Computed values

compound  case  method  remark  E_segr vs the same defect in bulk CoSi (<0 = bound) [eV]
diffusion of the Co self-interstitial along the coincidence interface of B20 CoSi(001) with bcc Ta(110)  matched at 6:15 surface cells, rotated by 1°, Ta strained by 2.7% and -3.2%  PBEsol  the same calculation in r2SCAN missed its lab check; an idealized interface; not relaxed in its magnetic state; the interface was relaxed in a higher electronic state  -4.55
diffusion of the Si self-interstitial along the coincidence interface of B20 CoSi(001) with two sheets of graphene  matched at 4:15 surface cells, rotated by 15°, graphene strained by 0.8% and -3%  rev-vdW-DF2  the same calculation in r2SCAN missed its lab check; an idealized interface; the defect's lowest form includes an antisite, and might come apart; not relaxed in its magnetic state; the interface was relaxed in a higher electronic state  -4.70